compound	symmetry	system	method	remark	heat of formation [eV/atom]
Cu15In4	P4/mmm	-	HSE06	-	0.03
Zn3Cd2HgTe6	Cm	-	PET-OMat-S+D3(BJ) (machine-learned potential)	-	-0.31
SbVS$_4$	P2/m, No. 10	2D slab, thickness 1 layer	rev-vdW-DF2	-	-0.54
V$_2$CS	R$\bar{3}$m, No. 166	-	HSE06	doubtful: it includes the strain energy of another functional's geometry	-0.77
ordered Al$_{0.5}$Ga$_{0.5}$NbO$_4$	Cm, No. 8	-	AM05	doubtful: it includes the strain energy of another functional's geometry	-2.67
Pt$_3$PdNi$_2$Si$_6$	Pmm2, No. 25	-	optB86b-vdW	doubtful: it includes the strain energy of another functional's geometry	-0.49
Ni$_5$Co$_6$	C2/m, No. 12	-	MACE-MPA-0 (machine-learned potential)	-	0.00
Hf4NbN5	I4/m	-	PBEsol	-	-1.75
Mn$_2$GeSe$_4$	I$\bar{4}$2m, No. 121	-	PBEsol	not the ground state	-0.23
NaSr$_2$Pb$_2$B$_3$N$_6$	Fmmm, No. 69	-	PET-OMAD-S (machine-learned potential)	-	-0.65
CoNi2	C2/c	-	MACE-MPA-0 (machine-learned potential)	-	0.00
HfCrS$_2$Te$_2$	P2/m, No. 10	2D slab, thickness 1 layer	rev-vdW-DF2	-	-0.69
Sc$_4$BiSbS$_2$	C2/c, No. 15	-	HSE06	-	-1.43
ordered Sr$_2$Ag$_3$Al$_{0.5}$Ga$_{0.5}$Sn$_4$	I$\bar{4}$2m, No. 121	-	PBEsol	-	-0.41
ordered FeGa$_4$Al$_{0.5}$In$_{0.5}$	I4/m, No. 87	-	PBEsol	-	-0.09
TaFeTe$_2$	P3m1, No. 156	2D slab, thickness 1 layer	r²SCAN+rVV10	-	-0.13
ordered Be$_2$Hf$_{0.25}$Zr$_{0.75}$	Fmmm, No. 69	-	HSE06	-	-0.20
Mg2Zn3S5	C2	-	PBEsol	-	-1.06
La2Cu6P3	P-62m	-	LDA	doubtful: it includes the strain energy of another functional's geometry	-0.60
YMnGe	P4/nmm, No. 129	-	MACE-MPA-0 (machine-learned potential)	-	-0.56
Mg$_5$Y	R32, No. 155	-	vdW-DF-C09	doubtful: it includes the strain energy of another functional's geometry	0.02
TiNbPdZn	P4mm, No. 99	-	HSE06	doubtful: it includes the strain energy of another functional's geometry	-0.36
MgCu$_5$	R32, No. 155	-	PBEsol	-	-0.01
Mg3RhPt2In3	P-62m	-	PET-OMat-S (machine-learned potential)	-	-0.52